RbSc2NbO6 in C2/m by PBE0 => average volume per atom 17 Å³/atom
LiZn2GeO4 in I-42m by anisotropic Eliashberg theory in PBEsol => superconducting transition temperature from anisotropic Eliashberg theory 9.5 K
Ra3(PO4)2 in R-3m by DFT-r2SCAN => E_f -3.1 eV/atom
HfZrO in P21/c, (110) face by DFT-r2SCAN => E_surf 2.1 J m-2
LiSr2Al(CN2)4 in Pbcn by r2SCANh => average volume per atom 13 Å³/atom
CdBi2 in Pnnm by Meep, on r2SCAN+rVV10 => wire-grid extinction ratio (ER) at λ = 248 nm 19.7 dB, transmission of the wire grid at 248 nm 49 %
Sc2Ru3Si in P63/mmc, (11-22) surface by DFT-r2SCAN => WF 3.9 eV
Cu3TaTe4 in P-43m, temperature: 300 by DFT-r2SCAN => phonon thermal conductivity κ_ph in the direction where it is highest, from the Boltzmann equation with r2SCAN at 300 K 4.43 W/(m·K), isotopically pure average lattice thermal conductivity at 300 K (r2SCAN, BTE) 4.48 W/(m·K), proportion of heat-carrying phonon scattering due to four-phonon interactions in an r2SCAN BTE calculation at 300 K 8.2 %, phonon mean free path at which the normalized cumulative κ_L reaches 0.5 (BTE with r2SCAN, T = 300 K) 69.1 nm, lattice contribution to the thermal conductivity along a at 300 K (Boltzmann transport, r2SCAN functional) 4.43 W/(m·K), κ_L along b at 300 K (r2SCAN, phonon BTE) 4.43 W/(m·K)
SrTa2O6 in P-31m by DFT-HSE06 => total magnetic moment per atom 0.0 Bohr magnetons per atom
MoB4 in P63/mmc by DFT-r2SCAN => average volume per atom 8 Å³/atom
CrB4O6N in P63mc by r2SCAN+U => E_f -2.4 eV/atom
CuTe3 in Im-3m by r2SCAN+rVV10 => signed spin polarisation of the current (majority +, minority −) 0.00 %, root mean square Fermi velocity 9.19 10⁵ m/s, lowest plasma frequency ω_p along any direction 6.94 eV, ρ × λ 11.3 10⁻¹⁶ Ω m², ρλ figure of merit along the optimum axis 11.3 10⁻¹⁶ Ω m², highest ρλ among the transport axes 11.3 10⁻¹⁶ Ω m²